First-principles data

When H₂O₂/F⁻ oxidation of the Si-Si bond in the silicon cluster model Si(SiH₃)₂F-SiH₃, in water (1 mol dm⁻³ preassociated etchant, 3 further water molecules treated explicitly, oxidation in more than one elementary step) is calculated with ωB97M-V/SMD//B3LYP-D4 (remark: this method missed its lab check), the Gibbs energy of the reactant complex relative to the separated reactants (25 °C) is -2.9 kJ/mol, the Gibbs energy of the first transition state relative to the separated reactants (Si-O forms and H transfer, 25 °C) is 22.5 kJ/mol, the Gibbs energy of the intermediate relative to the separated reactants (adduct, 25 °C) is 18.9 kJ/mol, the Gibbs energy of the second transition state relative to the separated reactants (Si-O forms, Si-Si breaks, O-O breaks and 2 H transfers, 25 °C) is 47.2 kJ/mol and the Gibbs energy of the product complex relative to the separated reactants (25 °C) is -529.3 kJ/mol.
We ran PBE0-D3(BJ)/SMD//B3LYP-D4 on the aqueous oxidation of the Si-Si bond of SiH(OH)-SiH2 in the ring SiH(OH)(SiH2)5 (a cluster model of amorphous silicon) by H2O2 (3 more waters included explicitly, 1 mol dm⁻³ etchant, oxidation proceeds stepwise) (remark: this method missed its lab check) and found that its Gibbs energy of the reactant complex relative to the separated reactants (25 °C) is 15.0 kJ/mol, its Gibbs energy of the first transition state relative to the separated reactants (Si-O forms and 3 H transfers, 25 °C) is 85.0 kJ/mol, its Gibbs energy of the intermediate relative to the separated reactants (adduct, 25 °C) is 71.1 kJ/mol, its Gibbs energy of the second transition state relative to the separated reactants (Si-O forms, Si-Si breaks, O-O breaks and 2 H transfers, 25 °C) is 79.0 kJ/mol and its Gibbs energy of the product complex relative to the separated reactants (25 °C) is -479.4 kJ/mol.
We ran ωB97M-V/C-PCM//B3LYP-D4 on the TiF₃-NH₂ + H₃O⁺ acid hydrolysis reaction (aq, Ti–N cleavage, cluster model of oxidized Ti nitride surface) (hydrolysis reaction, 3 additional explicit waters, etchant concentration 1 mol/L) (remark: this method missed its lab check; includes the metal's uptake of water; the metal may hold too few waters) and found that its Gibbs energy of the reactant complex relative to the separated reactants (25 °C) is -102.7 kJ/mol, its Gibbs energy of the transition state relative to the separated reactants (Ti-N breaks, 25 °C) is -35.6 kJ/mol and its Gibbs energy of the product complex relative to the separated reactants (25 °C) is -138.5 kJ/mol.
We ran r2SCAN-D4/SMD//B3LYP-D4 on H₃PO₄-induced splitting of Y(OH)₂(H₂O)-OY(OH)₂(H₂O) (Y₂O₃ model cluster) at its Y–O bond under aqueous conditions (explicit solvation by 3 further H2O, 1 mol dm⁻³ etchant, mechanism in which the metal first coordinates the new ligand) (remark: this method missed its lab check; includes the metal's uptake of water; the metal may hold too few waters; forms with a further bridge, which can be much lower, were left out) and found that its Gibbs energy of the reactant complex relative to the separated reactants (25 °C) is -144.2 kJ/mol, its Gibbs energy of the first intermediate relative to the separated reactants (with the bond whole and a new group other than water on the metal, 25 °C) is -170.9 kJ/mol and its Gibbs energy of the product complex relative to the separated reactants (25 °C) is -151.9 kJ/mol.